trigonal ScAlN<sub>2</sub> [P3m1], neutral copper interstitial defect, 36-atom cell, chemical potentials of the pure elements / SevenNet-0 (machine-learned potential) / formation energy 2.6 eV
Na2PtH6 [Fm-3m], (110) surface, 10.2 Å film / r²SCAN / ionization energy 6.5 eV
Pt2Bi3Sb [R-3], (0001) surface, 11.9 Å film / r²SCAN / calculated band gap 0.0 eV
monoclinic magnesium metasilicate (MgSiO<sub>3</sub>) [C2/m] / GGA-PBE / shear modulus (Hill average) 59.97 GPa / Young's modulus (Hill average) 159.7 GPa / Poisson's ratio (Hill average) 0.332 / longitudinal speed of sound in a polycrystal 8.206 km/s / transverse speed of sound in a polycrystal 4.117 km/s; vs experiment: MgSiO3 (bridgmanite, Pnma): shear modulus 184.2 GPa, transverse speed of sound 6.69 km/s; MgSiO3 (orthorhombic): Poisson's ratio 0.216 (single crystal, 298 K, Hill average from single-crystal elastic constants, Brillouin scattering); MgSiO3 (perovskite, Pnma): longitudinal speed of sound 10.93 km/s (isotropic aggregate value); MgSiO3 (phase not stated): Young's modulus 90 GPa (ceramic)
tetragonal Sc<sub>2</sub>Ni<sub>2</sub>In [P4/mbm], neutral scandium antisite on the indium site, 30-atom simulation cell / GGA-PBEsol / mean outward shift of the defect site's first shell of neighbours 0.029 Å / largest shift of a host atom 0.114 Å
Na2CdSnSe4 [C2/m], (010) surface, 9.9 Å film / PBE0@PBE / electron affinity 3.9 eV
(1 1 0) tetragonal SrCaSbI surface [P4/mmm], 16.5 Å thick layer / HSE06+D4 / ionization energy 3.7 eV
orthorhombic WMo [Cmmm] / r²SCAN+rVV10 / density of states within about 0.2 eV of the Fermi level 0.482 states/eV per atom / mean Fermi velocity 8.118 10⁵ m/s